DFT results

| crystal | space group | functional | photodiode quantum efficiency (QE) at 193 nm [%] |
|---|---|---|---|
| orthorhombic aluminum nitride (AlN) | Pbam | a photodiode's simulation (drift-diffusion, with HSE06's gap and AMSET on r²SCAN's bands) | 100 |